According to LDA+U, trigonal Cu2TeF6 (P-31m) (remark: without LO-TO splitting) has a highest Γ-point phonon frequency of 401 cm⁻¹.